Task: estimate the GW (G0W0 from HSE06) result for Ag2HgGeTe4 in No. 82 (start: HSE06).
Answer: calculated bandgap energy 0.69 eV

Q: What does r²SCAN give for Y3Co2Ga9(001) in No. 71?
A: The surface energy is 1.15 J m⁻².

Task: estimate the HSE06 with spin-orbit coupling result for Bi3GaS6 in Cmc21.
Answer: difference between the direct and fundamental band gaps (HSE06+SOC) 0.12 eV and HSE06 band gap reduction due to spin-orbit coupling 0.60 eV

Task: estimate the r2SCAN+rVV10 result for Sr2Mg17 in R-3m.
Answer: magnetization M 0.00 μ_B/atom

Q: What does r²SCAN give for TaMnGe in No. 189?
A: The shear modulus is 94 GPa and the elastic modulus (E) is 236 GPa.

Task: estimate the r²SCAN result for Y8MnSc18N27(310) in No. 12.
Answer: surface energy 2.45 J m⁻²

Q: What does r²SCAN give for Heusler Ru2FeSn(331)?
A: The work function is 4.36 eV.

Task: estimate the r²SCAN result for Cu3ScO6 in No. 65.
Answer: magnetization M 0.00 μ_B/atom

Q: What does r2SCAN+rVV10 give for Ba3TaAs3O in No. 62?
A: The mass per unit volume is 5.47 g/cm3, the energy relative to the most stable decomposition products is -65 meV atom⁻¹ and the E_coh is 5.08 eV per atom.

Task: estimate the r2SCAN+U result for Sr5Mn5O13 in P4/m.
Answer: heat of formation -2.59 eV per atom

Q: What does r²SCAN give for TiCoSi(210) in No. 62 (remark: on (210), N next to Co and Ti, H to Co)?
A: The Ea(NH3* dissociation, r2SCAN) is 0.85 eV and the r²SCAN transition state energy for dissociative chemisorption of NH3 is -0.43 eV.

Q: What does r²SCAN give for HfCoPt2 in P4/mmm?
A: The mean atomic volume is 15.1 Å³ per atom.

Task: estimate the r²SCAN result for a neutral vacancy on the Ga sublattice in Ga27As26N in No. 1 (Ga-rich limit).
Answer: energy of formation 3.40 eV

Task: estimate the r²SCAN result for Ti5Cu(010) in No. 65.
Answer: adsorption energy of the undissociated CH4 molecule with the r²SCAN meta-GGA -0.18 eV

Task: estimate the r2SCAN+rVV10 result for BaGaN in No. 12.
Answer: mean atomic volume 23.1 Å³ per atom

Q: What does r2SCAN+rVV10 give for TaCu(001) in No. 129?
A: The work function is 4.73 eV.